formula  symmetry  case  functional  remark  result
AlN(0001) with 75% OH and 25% H₂O on the top-layer Al sites  -  Cl atom (bonded to Al; accepting an H bond from O; one of 3 alike) of intact adsorbed AlCl3, adsorption density 1.00 nm⁻²  HSE06 ΔSCF on r2SCAN+rVV10 geometries  its lab check passed, but had no case like this; the slab has an unscreened polarization field; the surface is metastable, as it has a lower form; the slab's own field lowers the top's lines by roughly 0.55 eV against the substrate's; a bond of the surface opens  core-level Cl 2p3/2 binding energy (from the vacuum level of the adsorbate-free surface, calibrated to one measured line) 202.59 eV
vitreous Sc₂O₃  -  one Ar atom, single-cell bottleneck, center-to-nearest-atom distance 1.19 Å in the pristine glass, closest approach 2.52 Å between Ar and Sc  rev-vdW-DF2 on r2SCAN+rVV10 geometries  not checked against measurements; a learned potential made the glass; bonds of the glass change; what the saddle joins is unconfirmed; a lower path may be missing; the top is approximate, as no saddle converged  barrier to permeation (highest point of the easiest path through the glass, relative to the free gas) 5.04 eV; barrier to diffusion (highest point of the easiest path through the glass, relative to the lowest site) 3.40 eV
freestanding ZrO₂ membrane with (101) faces and 8 cation layers, derived from the polar oIII polymorph (Pca2_1)  -  P ∥ c, 3 O exchanged for 2 N, 1 × per face per 37 Å² surface cell, face polarity taken from the as-cut film  r2SCAN on r2SCAN+rVV10 geometries  not checked against measurements; the film left that phase as it relaxed, and what it became depends on the search  vacuum level at the polarization's positive face minus that at its negative face 0.01 eV
reconstructed amorphous Si₃N₄ containing F and NH, after uptake of 0.9 HF per nm²  -  cell area 1.16 nm²  rev-vdW-DF2//r2SCAN+rVV10  a rebuilt layer, which a real surface needn't reach; one patch of a glass that a learned potential made  shift of the vacuum level from the unmodified surface (against the potential deep in the slab) -0.12 eV
alpha-Al2O3  R-3c  Ca on Al's site, charge +1, spin 1, about C1 symmetry, nucleus: Al with 6 O at 1.80 to 2.05 Å, 2.0 Å from the atom with the most spin, mean of 2 alike  DD-PBE0 on HSE06 geometries  -  quadrupole coupling eQVzz/h of ²⁷Al 5.26 MHz; net spin on the atom (in its Voronoi cell) -0.008 electrons
tetragonal GeO₂  -  Ga at the Ge position (Ga_Ge), charge 0, spin 1/2, about Cs symmetry, nucleus: Ga with 6 O at 1.88 to 2.06 Å, part of the defect, 2.06 Å from the atom with the most spin  DD-PBE0 on HSE06 geometries  the isotropic part lacks core polarization  isotropic ⁶⁹Ga hyperfine coupling a -32.9 MHz; axial ⁶⁹Ga hyperfine coupling b (A∥ = a + 2b) -0.51 MHz
SnO₂  P4₂/mnm, #136  rutile-type, pulled along [001] with all other stress components at zero  DFT-r2SCAN  past the first instability in r2SCAN  lowest phonon frequency (over a small supercell's wavevectors without the translations, negative if imaginary, at 22.5% tensile strain) -1.88 THz
aqueous conversion of [Pb(C2H4NO2)2] (distorted seesaw, singlet, ligand bound by 2 amine N and 2 carboxyl O) to [Pb(C2H4NO2)2(H2O)] (square pyramidal, singlet, ligand bound by 2 amine N and 2 carboxyl O)  -  balanced by liquid water; ligand, in any protonation state: glycinate  PBE0-D3(BJ)/SMD//B3LYP-D4 with no outer waters  not checked against measurements  standard Gibbs energy change at 25 °C 17.5 kJ/mol
a-InZnO (In:Zn = 1:5)  -  Zn atom (bonded to 3 O; to 4 O without the defect; 3.76 Å from the defect) at an O vacancy holding two H (charge +2; as one H on metal and a hydroxyl; the missing O was bonded to 4 Zn; nearest metals Zn at 1.7 Å, Zn at 2.0 Å, Zn at 2.2 Å, Zn at 2.6 Å and In at 3.1 Å)  LAK on r2SCAN geometries  such values missed their lab check; a learned potential made the glass; includes a lasting rearrangement of the glass  quadrupole coupling C_Q of ⁶⁷Zn 50.1 MHz
Al₃Ru₂  I4/mmm, #139  vacancy-assisted Li migration, on the Al sublattice, in a pair with one Al vacancy  PBEsol on r2SCAN geometries  not checked against measurements  solute-vacancy binding energy (positive if they attract) -0.09 eV
gas-phase protolysis Rh(EtCp)(cod) + CH3OH → Rh(CH3O)(cod) + EtCpH  -  EtCpH: 1-ethylcyclopentadiene, cod: 1,5-cyclooctadiene  PW6B95-D3(BJ)//ωB97X-D3(BJ)  the same calculation in ωB97M-V missed its lab check on activation energies; the saddle lies below the separated products  activation enthalpy at 298 K (from separated reactants, singlet path) 109.2 kJ/mol
bare anatase TiO2(001)  -  recoil ejection of O from the surface, O atom 0.01 Å below the topmost atom, with 2 O-Ti bonds to the surface, recoil along the outward surface normal, 1.28 nm² cell, 0 K  r2SCAN molecular dynamics  not checked against measurements; from the kinematics of one elastic head-on hit from behind, so not a sputtering threshold  minimum He ion energy to give the threshold recoil 15.5 eV; minimum Ne ion energy to give the threshold recoil 10.1 eV; minimum Ar ion energy to give the threshold recoil 12.1 eV; minimum Kr ion energy to give the threshold recoil 18.4 eV; minimum Xe ion energy to give the threshold recoil 25.6 eV; minimum electron energy to give the threshold recoil 67.8 keV
Mn_6 on bare Si(100)-p(2×2) with tilted (buckled) dimers  -  putative global minimum, unreacted with the surface  HSE06+D3(BJ)//r2SCAN+rVV10  the same calculation in r2SCAN+rVV10 missed its lab check; an atom lies within the surface; includes a change of depth between the clusters; the flat form isn't level  energy to split into adsorbed clusters of 4 and 2 atoms 0.58 eV
tetragonal-phase (P4mm) BaTiO₃ (001) capacitor with a SrO-ended SrRuO₃(001) lower electrode and a Pt(001) upper electrode, shorted  -  17 cation planes with TiO₂ terminal layers, cubic perovskite SrRuO₃ plus fcc Pt taking the film's in-plane lattice constant, abrupt single-domain, P down, numbering from the interface with negative polarization bound charge  r2SCAN+rVV10  not checked against measurements  density of states at the Fermi level in cation plane 7 2.8e-05 per eV per cation; density of states at the Fermi level in cation plane 8 3.4e-07 per eV per cation; density of states at the Fermi level in cation plane 9 5.6e-06 per eV per cation; density of states at the Fermi level in cation plane 10 2.1e-07 per eV per cation; density of states at the Fermi level in cation plane 11 3.4e-05 per eV per cation; density of states at the Fermi level in cation plane 12 2.1e-06 per eV per cation
the reaction CH3CH2OH* → CH2CH2OH* + H* on Rh(111) precovered with 1.9 (EtCp) per nm²  -  1.57 nm² cell  r2SCAN+rVV10//rev-vdW-DF2  the same calculation in rev-vdW-DF2 missed its lab check on clean surfaces' barriers; any barrier to entering the layer is left out; the slab's lower magnetic state isn't used  energy of the transition state relative to the gas-phase reactant 0.04 eV
hydroxylated β-Ga2O3(010), with 5.8 terminal OH and 5.8 bridging OH per nm²  -  reaction OH* + HCOOH → O2CH* + H2O (surface group's replacement), 1.37 nm² cell  HSE06-D3(BJ)//r2SCAN+rVV10  not checked against measurements  adsorption energy before reaction (negative if bound) -1.04 eV; reaction energy (from the separated reactants to the separated products) -0.41 eV; reaction energy (from the separated reactants to the separated products, at the best site found) -0.51 eV; reaction energy (from the separated reactants to the adsorbed products, before desorption) -1.10 eV; desorption energy of the gaseous product 0.69 eV
Y adatom on suspended single-layer 1H-MoS₂ with a single Nb_Mo substitution  -  -  rev-vdW-DF2 on r2SCAN+rVV10 geometries  the same calculation in r2SCAN+rVV10 missed its lab check  binding energy (at its deepest site, against the free atom, positive if bound) 4.13 eV; energy relative to the free atom (at the transition state for passing through) 1.49 eV; energy relative to an adatom on the pristine sheet (at its deepest site) -1.60 eV; energy relative to an adatom on the pristine sheet (at the transition state for passing through) 4.02 eV
additional nickel atom in the amorphous GeO₂ matrix  -  q = +3, midgap Fermi level, mean over the most stable site in each supercell  DFT-r2SCAN  not checked against measurements; a learned potential made the glass; charge or spin leaves the guest in some cells; an electronic state is unsure  solution energy (against bulk Ni) 3.05 eV; solution energy (against a free Ni atom) -1.54 eV
the gas-phase protolysis VOCl3 + (CH3)3CNH2 → VO((CH3)3CNH)Cl2 + HCl  -  -  CCSD(T)//ωB97X-D3(BJ)  the same calculation in ωB97M-V missed its lab check on transition metals' reaction enthalpies  reaction enthalpy at 298 K -18.7 kJ/mol
monoclinic HfO2  P21/c  La on Hf's site next to interstitial H, charge 0, atom: O with 2 Hf at 1.98 to 2.10 Å and 1 La at 2.24 Å, 2.2 Å from the defect  DFT-r2SCAN  -  Bader charge of O (ground state) -1.29 e; change in the Bader charge of O (from the perfect crystal) 0.00 e
(111) face of bare platinum  -  ordered monolayer of the phosphonic acid C7H9O3P (R-PO(OH)2 → RPO3H* + ½ H2, R = benzyl)  r2SCAN+rVV10 on rev-vdW-DF2 geometries  this kind of calculation missed its lab check; at one density or more, includes a rearrangement of the surface  packing density with the lowest energy per molecule (out of 3.75, 4.28 and 5) 3.75 molecules/nm²
amorphous indium gallium zinc oxide with an atomic ratio of In:Ga:Zn = 2:1:1  -  Zn atom (neighbours O at 1.94, 1.96, 1.98 and 2.01 Å; nearest metal Zn at 2.77 Å), pristine, quenched model 8  LAK ΔSCF on r2SCAN geometries  not checked against measurements; a learned potential made the glass  core-level Zn 2p binding-energy shift (relative to its element's mean in the defect-free film) -0.35 eV
gaseous NbOF3  -  name: trifluorooxoniobium  binary-encounter-Bethe (BEB) theory on G0W0 levels//ωB97X-D3(BJ)  not checked against measurements  total electron-impact ionization cross section at 200 eV 7.97 Å²; total electron-impact ionization cross section at 500 eV 5.24 Å²; total electron-impact ionization cross section at 1000 eV 3.32 Å²
vapor-phase ligand metathesis of TaH₂Cl₃ with BH₃ giving TaH₃Cl₂ and BH₂Cl  -  -  collision-limit rate theory on PBE0-D3(BJ)//ωB97X-D3(BJ)  not checked against measurements; no saddle was found, and the real rate may be far lower; the pair may be trapped as a complex  log10 of an upper bound on the rate constant in cm³ molecule⁻¹ s⁻¹ (100 °C, high-pressure limit) -15.1; log10 of an upper bound on the rate constant in cm³ molecule⁻¹ s⁻¹ (200 °C, high-pressure limit) -13.6; log10 of an upper bound on the rate constant in cm³ molecule⁻¹ s⁻¹ (300 °C, high-pressure limit) -12.6; log10 of an upper bound on the rate constant in cm³ molecule⁻¹ s⁻¹ (400 °C, high-pressure limit) -11.9